Computed values

crystal	case	method	remark	S 2p binding-energy shift from the defect-free crystal in the initial-state approximation (average of 3 atoms 2.5 Å from the defect center) [eV]	ΔE_B(S 2p) w.r.t. perfect bulk (initial-state approx., 1 atom, 2.6 Å from defect center) [eV]	Zn 2p binding-energy shift from the defect-free crystal in the initial-state approximation (average of 3 atoms 3.8 Å from the defect center) [eV]	Zn 2p binding-energy shift from the defect-free crystal in the initial-state approximation (average of 2 atoms 3.9 Å from the defect center) [eV]	Zn 2p binding-energy shift from the defect-free crystal in the initial-state approximation (average of 3 atoms 4.0 Å from the defect center) [eV]	S 2p binding-energy shift from the defect-free crystal in the initial-state approximation (average of 3 atoms 4.3 Å from the defect center) [eV]
cubic zinc monosulfide	Na–H complex (Na_Zn–Hᵢ), q = 0	r2SCAN	such values missed their lab check, which had only other elements	-0.73	0.93	0.05	-0.15	0.20	0.03